DFT results

When a carbon–oxygen defect pair (C_N–O_N) in β-N4Si3 (charge 0, on the N site with 3 Si at 1.73 to 1.74 Å and the N site with 3 Si at 1.73 Å, atom: C with 3 Si at 1.71 to 1.76 Å, part of the defect) is calculated with r²SCAN ΔSCF (remark: such values missed their lab check), the ΔEB(C 1s) relative to C_Si (q = 0) is -8.15 eV, the initial-state contribution to the C 1s core-level shift relative to substitutional C on the Si site in charge state 0 is -7.93 eV and the final-state component of the C 1s CLS (vs. C_Si with q = 0) is -0.22 eV.
When an isolated Sn⁰–Re⁰ atom pair (lowest-energy state found, classical scattering from the repulsive branch, as a function of c.m. collision energy) is calculated with scalar-relativistic CCSD(T) (remark: not checked against measurements), the momentum transfer cross-section σmt at a collision energy of 100 eV is 5.66 Å².
When the reaction Ru(CH2CHCH2)2(cod)(g) → Ru(s) + 17/2 C(s) + 11/2 CH4(g) (cod: 1,5-cyclooctadiene) is calculated with rev-vdW-DF2 (remark: this method missed its lab check, putting depositions too far uphill), the ZPE-uncorrected reaction energy (electronic energies only) is -6.22 eV, the ΔrG at 200 °C, pi = 1 bar for every gas is -9.61 eV, the ΔrG at 300 °C, pi = 1 bar for every gas is -10.24 eV and the ΔrG at 400 °C, pi = 1 bar for every gas is -10.86 eV.
When an O atom (bonded to 1 Ga and 2 Zn; 3.35 Å from the defect) at interstitial H (charge -1; as a hydroxyl; nearest metals Zn at 2.3 Å, Zn at 2.4 Å, Ga at 2.5 Å, Zn at 2.5 Å and Zn at 2.6 Å) in a-Ga-Zn-O (cation ratio Ga:Zn = 1:5) is calculated with DFT-r2SCAN (remark: such values missed their lab check; a learned potential made the glass; it may ionize in a larger cell; metals trap two of the electrons, and in HSE06 such forms are almost never as stable as charge +1; includes a lasting rearrangement of the glass; the sign means little, as η is near 1), the ¹⁷O C_Q is 3.50 MHz and the EFG asymmetry parameter η is 0.97.
When Zr substituting for Ni at the Σ5 (210)[001] symmetric tilt grain boundary in CsCl-type NiAl (substituting for Ni 1.6 Å from the boundary plane, one solute atom per 0.73 nm²) is calculated with DFT-r2SCAN (remark: not checked against measurements; a lower, rearranged form isn't counted), the bulk-to-segregation-site energy difference for the solute, substitutional in bulk NiAl as reference (negative = exothermic segregation) is -1.11 eV.
When gaseous Si(CH2Ph)Cl3⁺ (doublet, cation of: (benzyl)trichlorosilane) is calculated with ωB97X-D3(BJ), the Si–C distance (center to ligand) is 1.923 Å, the shortest central atom–ligand distance d(Si–Cl) is 2.000 Å, the longest Si–Cl distance from the central atom to a ligand is 2.013 Å, the smallest C–Si–Cl bond angle is 106 °, the ∠(C–Si–Cl)_max is 108 ° and the smallest ∠(Cl–Si–Cl) is 111 °.
When cod adsorbed on Al/Ir-terminated IrAl(110) (cod: 1,5-cyclooctadiene) is calculated with r²SCAN+rVV10//rev-vdW-DF2 (remark: the same calculation in rev-vdW-DF2 missed its lab check on binding energies), the harmonic Gibbs free energy of adsorption at 10 Pa and 200 °C is -0.76 eV, the harmonic Gibbs free energy of adsorption at 10 Pa and 300 °C is -0.46 eV and the harmonic Gibbs free energy of adsorption at 10 Pa and 400 °C is -0.16 eV.
When a surface Al atom (bonded to 6 Ru and 2 Al, and to F of the adsorbate; 0.1 Å above the adsorbate-free surface's top heavy atom; one of 2 alike) beside intact adsorbed WF6 on bare RuAl (110) substrate (coverage = 1.00/nm2) is calculated with r²SCAN ΔSCF on r²SCAN+rVV10 geometries (remark: its lab check passed, but had no case like this; partly dissociated, with a bond stretched by over 18%; its calibration, in a metal, may not carry over; at best metastable, as a reacted form is lower), the EB(Al 2p3/2) (EF = 0, calibrated to one experimental line) is 72.42 eV.
When rhenium substituting for aluminum in AlN (ground-state configuration in each charge state) is calculated with DFT-r2SCAN (remark: not checked against measurements), the relaxation volume for q = +1, EF at the VBM is 4.4 Å^3, the trace of the relaxation volume tensor for q = +1, EF at the CBM is 11.2 Å^3, the ∂E^f/∂ε_biax, (001) plane, tensile ε > 0, q = +1, EF = VBM is -69 meV/%, the rate of change of the formation energy with uniaxial-stress tensile strain along [100], q = +1, Fermi energy at the valence band edge, lowest value over orientations is -34 meV/% and the formation energy change per unit tensile strain under [100] uniaxial stress, highest value over orientations, q = +1, EF at the valence band maximum is -14 meV/%.
We ran B2GP-PLYP-D3(BJ)//ωB97X-D3(BJ) on gaseous AsOCl (name: chlorooxoarsenic) (remark: not checked against measurements) and found that its IP_vert is 11.19 eV, its adiabatic ionisation potential (AIP) is 10.88 eV, its vertical electron affinity (VEA) is 1.32 eV, its adiabatic electron affinity Eea is 1.67 eV and its anion vertical electron detachment energy (VEDE) is 1.82 eV.
When the reaction Si-C + HF → Si-F + H-C of one molecule with one Si-C bond in amorphous SiC:H with a hydrogen content of 42 at.% (simulation cell Si40C44H60) (at a representative 1.89 Å Si–C bond, with the attacked Si coordinated by 4 C, and the leaving C by 2 H and 2 Si at 105°, 107° and 115° to that bond) is calculated with rev-vdW-DF2 on r²SCAN+rVV10 geometries (remark: barely checked against measurements; the glass is a bond-switching model; probably about 0.2 eV too low, to judge by coupled cluster on molecules; the highest of 2 saddles; a higher saddle may lie on the way), the ETS (vs. free gas + empty glass) is 1.76 eV and the barrier to reaction from the molecule's energetically most favourable state beside the bond is 2.00 eV.
We ran PBEsol ΔSCF on r²SCAN+rVV10 geometries on a B atom (in BClHO; bonded to O and Cl, and to O of the surface) of the adsorbed product of the step O-BCl2* + H2O → O-BCl(OH)* + HCl (earlier: BCl3 binds at O-H and loses Cl as HCl) on α-cristobalite SiO2(101) with 4.9 single silanols per nm² (coverage 0.61 per nm²) (remark: not checked against measurements; the product may have lower forms) and found that its shift in B 1s core ionisation energy relative to boron attached to 3 Cl in BCl3 gas is -1.01 eV.